Computed values

Calculations on NbAl₂Mn₃ (P4/mmm) with PBEsol yield a formation energy of -0.19 eV/atom.
Calculations on InVO4 (Cmcm) with optB88-vdW (remark: doubtful: it includes the strain energy of another functional's geometry) yield a formation energy of -2.27 eV/atom.
Calculations on Ta₂WTi₂C₅ (P3m1) with r2SCAN yield a formation energy of -0.29 eV/atom.
With PBEsol, we obtain for Na3CuCl4 (I-42m) a formation energy of -1.41 eV/atom.
With LDA, we obtain for CdCu₂GeTeSe₃ (Cm) (remark: doubtful: it includes the strain energy of another functional's geometry) a formation energy of -0.24 eV/atom.
Calculations on Al₇As₂Sb₅ (R3m) with LDA (remark: doubtful: it includes the strain energy of another functional's geometry) yield a formation energy of -0.25 eV/atom.
With LDA, we obtain for CsLaIn2I6 (R3) a formation energy of -1.40 eV/atom.
With MACE-MPA-0 (machine-learned potential), we obtain for TaNi₄Cu (F-43m) a formation energy of -0.21 eV/atom.
With r2SCAN+rVV10, we obtain for PtRhAl₂ (I-4m2) a formation energy of -0.89 eV/atom.
Calculations on PdAg2I6 (P-31m) with PET-MAD-S 1.6 (machine-learned potential) yield a formation energy of -0.33 eV/atom.
Calculations on Sc3TaO (Pm-3m) with PBEsol yield a formation energy of -1.09 eV/atom.
Calculations on NaTlI2 (R3m) with r2SCAN+SOC yield a formation energy of -1.14 eV/atom.
With WC, we obtain for CsH₂I (Pmmn) a formation energy of -0.83 eV/atom.
With LDA, we obtain for Ba2GaSbO6 (Fm-3m) (remark: doubtful: it includes the strain energy of another functional's geometry) a formation energy of -2.62 eV/atom.
With r2SCAN, we obtain for ZrTaAlC (P-6m2) a formation energy of -0.70 eV/atom.
Calculations on Ba₂Ca₆Zn₃Ag (I4mm) with r2SCAN+SOC (remark: doubtful: it includes the strain energy of another functional's geometry) yield a formation energy of -0.15 eV/atom.
With SCAN, we obtain for InGaAlBAs₄ (I-4) a formation energy of -0.23 eV/atom.
Calculations on La₂OTe₂ (Ibam) with r2SCAN+D3(BJ)-ATM yield a formation energy of -2.57 eV/atom.
Calculations on NaZnAsO₄ (I-4) with LDA (remark: doubtful: it relaxed to a cell whose proportions differ from the given one's by over 8%) yield a formation energy of -1.64 eV/atom.
Calculations on NaGaGeO₄ (I-4) with RPA@r2SCAN yield a formation energy of -2.04 eV/atom.
With SCAN, we obtain for CoPdAg₂In (P3m1) (remark: doubtful: it includes the strain energy of another functional's geometry) a formation energy of 0.02 eV/atom.
Calculations on YNbO₄ (Cmcm) with r2SCAN+D3(BJ) yield a formation energy of -3.29 eV/atom.
Calculations on Ag₂ZnPbS₂Te₂ (Fmm2) with PET-OMAD-S (machine-learned potential) yield a formation energy of -0.17 eV/atom.
With AM05, we obtain for CdY₃C (Pm-3m) a formation energy of -0.35 eV/atom.